transition-state theory on rev-vdW-DF2//r²SCAN+rVV10 (no better than guessing on published processes) gives the initial uptake of MoCl5 after the inhibitor pyridine (100 Pa; a layer with a one-molecule gap in each cell wherever it stays) on bare Mo(110) vs. a-SiO₂ (4.1 OH/nm²) (precursor partial pressure 10 Pa) (remark: this method missed its lab check on sticking probabilities; first steps on ideal surfaces, not a film's selectivity; one patch of a glass that a learned potential made; the slab has a lower form; this approach missed its lab check on selectivity; uptake on Mo(110) may be too high; uptake on SiO2 may be too low) a log10[uptake rate on Mo(110) / uptake rate on SiO₂] at 250 °C of 2.0 and a log10[uptake rate on Mo(110) / uptake rate on SiO₂] at 400 °C of 2.4.